| Compound | Symmetry | System | Theory | Calculated E_gap [eV] |
|---|---|---|---|---|
| (001) BaY3Ru surface | No. 51 | 13.3 Å thin film | HISS | 0.0 |
| InGaSTe | No. 160 | nanosheet, 3L | optB88-vdW | 0.4 |
| (11-20) Sc4ZnC2Bi surface | No. 187 | 5.0 Å thin film | hybrid DFT (HSE06) | 0.0 |
| BeHfSi | P63/mmc | (11-20) surface, 5.5 Å film | LAK | 0.0 |
| Ag3Br2Cl3 | No. 8 | - | hybrid DFT (HSE06) | 0.0 |
| (11-20) SrMg2Rh surface | No. 160 | 11.5 Å thin film | DFT (LDA) | 0.0 |
| In3GaTeSe3 | Cm | - | HSE06+D3(BJ) | 0.6 |
| Pt4Al3In3 | Cm | - | HISS | 0.0 |
| (100) Si2GeSn surface | No. 42 | 12.1-Å-thick slab passivated with hydrogen | optB86b-vdW | 0.6 |
| Sr2HfSe4 | No. 11 | - | GW (G₀W₀@PBE) | 3.3 |
| Hf2SnS5Se | No. 8 | - | HSE06+D3(BJ) | 1.4 |
| Pb5SSe4 | No. 2 | - | hybrid DFT (HSE06) | 0.8 |